Crystal	System	Theory	Remark	Vibrational frequency of H in the fixed host (lower of two modes across the path) [cm⁻¹]	Vibrational frequency of H in the fixed host (higher of two modes across the path) [cm⁻¹]
the transition state for diffusion of H into the Pd(111) surface	the most weakly bound atom of an adsorbed layer of 10.1 H atoms/nm² (6 per cell), with the others left on the surface, between its most stable site up to 2.15 Å deep and that 2.15 to 4.3 Å deep	rev-vdW-DF2	-	1393	1396
the transition state for diffusion of H into the N-terminated ε-TaN(10-11) surface	the most weakly bound atom of an adsorbed layer of 9.5 H atoms/nm² (8 per cell), with the others left on the surface, between its most stable site on the surface and that up to 2.15 Å deep	rev-vdW-DF2	the highest saddle may be that of a move along the surface; the saddle leads to a state with another adatom moved	804	1488